r²SCAN run on a-InGaZnO4 cooled at a rate of 3 × 10¹² K/s, O atom (bonded to 1 In, 1 Ga and 1 Zn; 3.05 Å from the defect) at an O vacancy with one H 2.4 Å away (charge -1; as H on metal; the missing O was bonded to 2 Ga and 1 Zn; the metals nearest to the vacant site are Zn at 1.4 Å, Ga at 1.4 Å, Ga at 2.0 Å, Zn at 3.4 Å and Zn at 3.7 Å) (remark: not checked against measurements; a learned potential made the glass; it may ionize in a larger cell; metals trap two of the electrons, and in HSE06 such forms are almost never as stable as charge +1; without the cell's charged background, about 0.2 eV higher per unit of positive charge; with the core hole its sign may differ) finished: initial-state O 1s binding-energy shift (relative to its element's mean in the defect-free film) = -0.45 eV, initial-state O 1s binding-energy shift (relative to the same atom without the defect) = -0.22 eV
r²SCAN run on amorphous Ga-Zn mixed oxide with a molar Ga-to-Zn ratio of 1:1, O atom (bonded to 2 Ga and 1 Zn; 2.80 Å from the defect) at an O vacancy holding two H (charge 0; as two H on metals; the missing O was bonded to 1 Ga and 2 Zn; nearest metals Ga at 1.8 Å, Zn at 2.0 Å, Zn at 2.1 Å, Zn at 2.8 Å and Zn at 3.7 Å) (remark: not checked against measurements; a learned potential made the glass; with the core hole its sign may differ) finished: initial-state O 1s binding-energy shift (relative to its element's mean in the defect-free film) = -0.12 eV, initial-state O 1s binding-energy shift (relative to the same atom without the defect) = -0.07 eV
r²SCAN run on amorphous In-Ga mixed oxide with a molar In-to-Ga ratio of 1:5, O atom (bonded to 2 In and 1 Ga; to 2 In and 2 Ga without the defect; 2.63 Å from the defect) at an O vacancy (charge +2; the missing O was bonded to 3 Ga; nearest metals Ga at 1.6 Å, Ga at 2.0 Å, Ga at 2.1 Å, In at 2.9 Å and Ga at 3.6 Å) (remark: not checked against measurements; a learned potential made the glass; without the cell's charged background, about 0.2 eV higher per unit of positive charge; with the core hole its sign may differ) finished: initial-state O 1s binding-energy shift (relative to its element's mean in the defect-free film) = -0.25 eV, initial-state O 1s binding-energy shift (relative to the same atom without the defect) = -0.56 eV
r²SCAN run on amorphous In-Zn mixed oxide with a molar In-to-Zn ratio of 1:3, O atom (neighbours Zn at 1.89 Å (which has 3 O), Zn at 1.91 Å (4 O), Zn at 1.92 Å (4 O); 2.89 Å from the defect) at an O vacancy holding one H (charge -1; as H on metal; the missing O was bonded to 1 In and 3 Zn; nearest metals Zn at 1.5 Å, Zn at 1.9 Å, In at 2.2 Å, Zn at 2.7 Å and Zn at 2.9 Å) (remark: not checked against measurements; a learned potential made the glass; it may ionize in a larger cell; metals trap two of the electrons, and in HSE06 such forms are almost never as stable as charge +1; without the cell's charged background, about 0.2 eV higher per unit of positive charge; with the core hole its sign may differ) finished: initial-state O 1s binding-energy shift (relative to its element's mean in the defect-free film) = -0.19 eV, initial-state O 1s binding-energy shift (relative to the same atom without the defect) = -0.47 eV
r²SCAN run on a-In–Ga–Zn–O with cation ratio In:Ga:Zn = 1:1:4, O atom (bonded to 1 In and 2 Zn; 2.88 Å from the defect) at an O vacancy holding one H (charge -1; as H on metal; the missing O was bonded to 1 Ga and 2 Zn; nearest metals Zn at 1.4 Å, Ga at 1.8 Å, Zn at 2.0 Å, Zn at 3.4 Å and In at 3.6 Å) (remark: not checked against measurements; a learned potential made the glass; it may ionize in a larger cell; metals trap two of the electrons, and in HSE06 such forms are almost never as stable as charge +1; without the cell's charged background, about 0.2 eV higher per unit of positive charge; with the core hole its sign may differ) finished: initial-state O 1s binding-energy shift (relative to its element's mean in the defect-free film) = -0.80 eV, initial-state O 1s binding-energy shift (relative to the same atom without the defect) = -0.16 eV
r²SCAN run on amorphous In-Ga-Zn oxide (In:Ga:Zn = 3:1:1), O atom (bonded to 1 In and 2 Zn; 2.89 Å from the defect) at interstitial H (charge -1; as H on metal; nearest metals In at 1.8 Å, In at 2.0 Å, Ga at 3.2 Å, Zn at 3.3 Å and Ga at 3.5 Å) (remark: not checked against measurements; a learned potential made the glass; usually not the lowest form at this charge; without the cell's charged background, about 0.2 eV higher per unit of positive charge; with the core hole its sign may differ) finished: initial-state O 1s binding-energy shift (relative to its element's mean in the defect-free film) = -0.38 eV, initial-state O 1s binding-energy shift (relative to the same atom without the defect) = -0.21 eV
r²SCAN run on amorphous In-Zn mixed oxide with a molar In-to-Zn ratio of 1:2, O atom (bonded to 2 In and 2 Zn; 2.92 Å from the defect) (the higher in shift of 2 such) at an O vacancy (charge +2; the missing O was bonded to 2 In and 2 Zn; nearest metals Zn at 2.3 Å, Zn at 2.3 Å, In at 2.7 Å, In at 3.0 Å and Zn at 3.0 Å) (remark: not checked against measurements; a learned potential made the glass; without the cell's charged background, about 0.2 eV higher per unit of positive charge; with the core hole its sign may differ) finished: initial-state O 1s binding-energy shift (relative to its element's mean in the defect-free film) = 0.10 eV, initial-state O 1s binding-energy shift (relative to the same atom without the defect) = 0.12 eV
r²SCAN run on a-In–Ga–Zn–O with cation ratio In:Ga:Zn = 2:1:3, O atom (bonded to 1 Ga and 3 Zn; 3.28 Å from the defect) at an O vacancy (charge 0; the missing O was bonded to 3 In; nearest metals In at 1.9 Å, In at 2.0 Å, In at 2.6 Å, Ga at 2.7 Å and Ga at 3.2 Å) (remark: not checked against measurements; a learned potential made the glass; with the core hole its sign may differ) finished: initial-state O 1s binding-energy shift (relative to its element's mean in the defect-free film) = 0.01 eV, initial-state O 1s binding-energy shift (relative to the same atom without the defect) = 0.06 eV
r²SCAN run on amorphous In-Ga mixed oxide with a molar In-to-Ga ratio of 1:2, O atom (bonded to 1 In and 2 Ga; 3.51 Å from the defect) at interstitial H (charge -1; as a hydroxyl; nearest metals Ga at 2.4 Å, Ga at 2.5 Å, Ga at 2.8 Å, In at 2.9 Å and In at 3.2 Å) (remark: not checked against measurements; a learned potential made the glass; metals trap two of the electrons, and in HSE06 such forms are almost never as stable as charge +1; includes a lasting rearrangement of the glass; without the cell's charged background, about 0.2 eV higher per unit of positive charge; with the core hole its sign may differ) finished: initial-state O 1s binding-energy shift (relative to its element's mean in the defect-free film) = -0.76 eV, initial-state O 1s binding-energy shift (relative to the same atom without the defect) = -0.95 eV
r²SCAN run on amorphous In-Zn oxide (In:Zn = 2:1), O atom (of a hydroxyl; neighbours Zn at 1.98 Å (which has 5 O), Zn at 2.19 Å (5 O), In at 2.28 Å (4 O); H at 0.976 Å; 0.98 Å from the defect) at interstitial H (charge -1; as a hydroxyl; nearest metals Zn at 2.5 Å, Zn at 2.7 Å, In at 2.7 Å, In at 3.0 Å and In at 3.0 Å) (remark: not checked against measurements; a learned potential made the glass; the structure isn't a minimum in HSE06; it may ionize in a larger cell; metals trap two of the electrons, and in HSE06 such forms are almost never as stable as charge +1; includes a lasting rearrangement of the glass; without the cell's charged background, about 0.2 eV higher per unit of positive charge; with the core hole its sign may differ) finished: initial-state O 1s binding-energy shift (relative to its element's mean in the defect-free film) = 0.14 eV, initial-state O 1s binding-energy shift (relative to the same atom without the defect) = 0.29 eV
r²SCAN run on amorphous In-Ga-Zn oxide (In:Ga:Zn = 2:1:1), O atom (bonded to 3 Ga; 2.57 Å from the defect) at an O vacancy (charge +2; the missing O was bonded to 1 In, 2 Ga and 1 Zn; nearest metals Ga at 2.1 Å, Ga at 2.3 Å, In at 2.7 Å, Ga at 3.0 Å and Zn at 3.0 Å) (remark: not checked against measurements; a learned potential made the glass; includes a lasting rearrangement of the glass; without the cell's charged background, about 0.2 eV higher per unit of positive charge; with the core hole its sign may differ) finished: initial-state O 1s binding-energy shift (relative to its element's mean in the defect-free film) = 0.70 eV, initial-state O 1s binding-energy shift (relative to the same atom without the defect) = 0.31 eV
r²SCAN run on a-In–Ga–Zn–O with cation ratio In:Ga:Zn = 4:1:1, O atom (bonded to 3 In and 1 Zn; 3.45 Å from the defect) at two interstitial H from a split H2 (charge 0; as one H on metal and a hydroxyl; the metals nearest to either H are In at 1.8 Å, In at 2.6 Å, In at 2.6 Å, In at 2.6 Å and In at 2.7 Å) (remark: not checked against measurements; a learned potential made the glass; with the core hole its sign may differ) finished: initial-state O 1s binding-energy shift (relative to its element's mean in the defect-free film) = 0.20 eV, initial-state O 1s binding-energy shift (relative to the same atom without the defect) = -0.23 eV
r²SCAN run on a-In–Ga–Zn–O with cation ratio In:Ga:Zn = 3:2:1, O atom (bonded to 2 In and 1 Ga; 2.92 Å from the defect) at an O vacancy (charge 0; the missing O was bonded to 2 In and 1 Ga; nearest metals In at 1.5 Å, In at 1.8 Å, Ga at 2.2 Å, In at 3.6 Å and Ga at 3.7 Å) (remark: not checked against measurements; a learned potential made the glass; the structure isn't a minimum in HSE06; with the core hole its sign may differ) finished: initial-state O 1s binding-energy shift (relative to its element's mean in the defect-free film) = -0.07 eV, initial-state O 1s binding-energy shift (relative to the same atom without the defect) = 0.26 eV
r²SCAN run on amorphous In-Ga-Zn oxide (In:Ga:Zn = 1:3:6), O atom (bonded to 1 Ga and 2 Zn; 3.31 Å from the defect) at an O vacancy with one H 4.2 Å away (charge -1; as H on metal; the missing O was bonded to 1 Ga and 3 Zn; the metals nearest to the vacant site are Zn at 1.4 Å, Zn at 1.4 Å, Zn at 1.6 Å, Zn at 3.4 Å and Zn at 3.4 Å) (remark: not checked against measurements; a learned potential made the glass; metals trap two of the electrons, and in HSE06 such forms are almost never as stable as charge +1; without the cell's charged background, about 0.2 eV higher per unit of positive charge; with the core hole its sign may differ) finished: initial-state O 1s binding-energy shift (relative to its element's mean in the defect-free film) = -0.09 eV, initial-state O 1s binding-energy shift (relative to the same atom without the defect) = -0.14 eV
r²SCAN run on amorphous In-Zn oxide (In:Zn = 5:1), O atom (bonded to 4 In; 3.02 Å from the defect) at an O vacancy (charge 0; the missing O was bonded to 2 In and 1 Zn; nearest metals In at 1.2 Å, In at 2.1 Å, Zn at 2.2 Å, Zn at 3.1 Å and In at 3.4 Å) (remark: not checked against measurements; a learned potential made the glass; with the core hole its sign may differ) finished: initial-state O 1s binding-energy shift (relative to its element's mean in the defect-free film) = 0.57 eV, initial-state O 1s binding-energy shift (relative to the same atom without the defect) = 0.01 eV
r²SCAN run on amorphous In-Ga mixed oxide with a molar In-to-Ga ratio of 1:1, O atom (bonded to 2 In and 2 Ga; 3.76 Å from the defect) at interstitial H (charge -1; as a hydroxyl; nearest metals Ga at 2.4 Å, In at 2.7 Å, In at 2.8 Å, Ga at 3.0 Å and Ga at 3.1 Å) (remark: not checked against measurements; a learned potential made the glass; it may ionize in a larger cell; metals trap two of the electrons, and in HSE06 such forms are almost never as stable as charge +1; without the cell's charged background, about 0.2 eV higher per unit of positive charge; with the core hole its sign may differ) finished: initial-state O 1s binding-energy shift (relative to its element's mean in the defect-free film) = -0.04 eV, initial-state O 1s binding-energy shift (relative to the same atom without the defect) = -0.02 eV
r²SCAN run on am-Ga2O3, O atom (bonded to 3 Ga; 3.36 Å from the defect) at interstitial H (charge -1; as a hydroxyl; nearest metals Ga at 2.4 Å, Ga at 2.5 Å, Ga at 2.6 Å, Ga at 2.6 Å and Ga at 2.9 Å) (remark: not checked against measurements; a learned potential made the glass; metals trap two of the electrons; includes a lasting rearrangement of the glass; without the cell's charged background, about 0.2 eV higher per unit of positive charge; with the core hole its sign may differ) finished: initial-state O 1s binding-energy shift (relative to its element's mean in the defect-free film) = -0.01 eV, initial-state O 1s binding-energy shift (relative to the same atom without the defect) = -0.21 eV
r²SCAN run on amorphous In-Ga mixed oxide with a molar In-to-Ga ratio of 3:1, O atom (bonded to 3 In and 1 Ga; 2.77 Å from the defect) at an O vacancy holding one H (charge -1; as H on metal; the missing O was bonded to 3 In and 1 Ga; nearest metals In at 2.1 Å, In at 2.2 Å, Ga at 2.5 Å, In at 2.7 Å and In at 3.6 Å) (remark: not checked against measurements; a learned potential made the glass; it may ionize in a larger cell; metals trap two of the electrons, and in HSE06 such forms are almost never as stable as charge +1; without the cell's charged background, about 0.2 eV higher per unit of positive charge; with the core hole its sign may differ) finished: initial-state O 1s binding-energy shift (relative to its element's mean in the defect-free film) = 0.11 eV, initial-state O 1s binding-energy shift (relative to the same atom without the defect) = 0.03 eV
r²SCAN run on amorphous In-Ga-Zn oxide (In:Ga:Zn = 1:2:1), O atom (bonded to 1 Ga and 2 Zn; 2.84 Å from the defect) at interstitial H (charge +1; as a hydroxyl; nearest metals Ga at 2.5 Å, Zn at 2.5 Å, Zn at 2.6 Å, In at 2.8 Å and Ga at 3.0 Å) (remark: not checked against measurements; a learned potential made the glass; without the cell's charged background, about 0.2 eV higher per unit of positive charge; with the core hole its sign may differ) finished: initial-state O 1s binding-energy shift (relative to its element's mean in the defect-free film) = -0.32 eV, initial-state O 1s binding-energy shift (relative to the same atom without the defect) = 0.05 eV
r²SCAN run on amorphous In-Zn mixed oxide with a molar In-to-Zn ratio of 1:5, O atom (bonded to 4 Zn; 3.00 Å from the defect) at interstitial H (charge -1; as H on metal; nearest metals Zn at 1.7 Å, Zn at 1.7 Å, Zn at 2.9 Å, Zn at 3.1 Å and Zn at 3.2 Å) (remark: not checked against measurements; a learned potential made the glass; usually not the lowest form at this charge; without the cell's charged background, about 0.2 eV higher per unit of positive charge; with the core hole its sign may differ) finished: initial-state O 1s binding-energy shift (relative to its element's mean in the defect-free film) = 0.19 eV, initial-state O 1s binding-energy shift (relative to the same atom without the defect) = -0.03 eV
r²SCAN run on amorphous Ga-Zn mixed oxide with a molar Ga-to-Zn ratio of 5:1, O atom (bonded to 2 Ga and 1 Zn; 1.72 Å from the defect) at an O vacancy holding two H (charge +2; as one H on metal and a hydroxyl; the missing O was bonded to 3 Ga; nearest metals Ga at 1.9 Å, Ga at 2.0 Å, Ga at 2.1 Å, Zn at 3.0 Å and Ga at 3.1 Å) (remark: not checked against measurements; a learned potential made the glass; without the cell's charged background, about 0.2 eV higher per unit of positive charge; with the core hole its sign may differ) finished: initial-state O 1s binding-energy shift (relative to its element's mean in the defect-free film) = 0.53 eV, initial-state O 1s binding-energy shift (relative to the same atom without the defect) = 0.22 eV
r²SCAN run on a-In–Ga–Zn–O with cation ratio In:Ga:Zn = 1:4:1, O atom (bonded to 1 In and 2 Ga; 3.11 Å from the defect) at interstitial H (charge -1; as a hydroxyl; nearest metals Ga at 2.2 Å, Ga at 2.7 Å, Ga at 2.7 Å, Ga at 2.8 Å and In at 3.0 Å) (remark: not checked against measurements; a learned potential made the glass; metals trap two of the electrons, and in HSE06 such forms are almost never as stable as charge +1; includes a lasting rearrangement of the glass; without the cell's charged background, about 0.2 eV higher per unit of positive charge; with the core hole its sign may differ) finished: initial-state O 1s binding-energy shift (relative to its element's mean in the defect-free film) = -0.07 eV, initial-state O 1s binding-energy shift (relative to the same atom without the defect) = 0.04 eV
r²SCAN run on a-In–Ga–Zn–O with cation ratio In:Ga:Zn = 1:1:2, O atom (neighbours Ga at 1.85 Å (which has 4 O), Zn at 1.90 Å (4 O), Ga at 1.93 Å (3 O); 3.07 Å from the defect) at an O vacancy (charge 0; the missing O was bonded to 1 Ga and 2 Zn; nearest metals Zn at 1.6 Å, Ga at 1.6 Å, Zn at 2.1 Å, Zn at 3.3 Å and Ga at 3.3 Å) (remark: not checked against measurements; a learned potential made the glass; includes a lasting rearrangement of the glass; with the core hole its sign may differ) finished: initial-state O 1s binding-energy shift (relative to its element's mean in the defect-free film) = -0.06 eV, initial-state O 1s binding-energy shift (relative to the same atom without the defect) = -0.25 eV
r²SCAN run on a-In–Ga–Zn–O with cation ratio In:Ga:Zn = 10:1:1, O atom (bonded to 2 In and 2 Zn; 3.11 Å from the defect) at interstitial H (charge -1; as H on metal; nearest metals In at 1.9 Å, In at 2.1 Å, Ga at 2.3 Å, Ga at 2.6 Å and In at 2.8 Å) (remark: not checked against measurements; a learned potential made the glass; usually not the lowest form at this charge; without the cell's charged background, about 0.2 eV higher per unit of positive charge; with the core hole its sign may differ) finished: initial-state O 1s binding-energy shift (relative to its element's mean in the defect-free film) = 0.13 eV, initial-state O 1s binding-energy shift (relative to the same atom without the defect) = 0.40 eV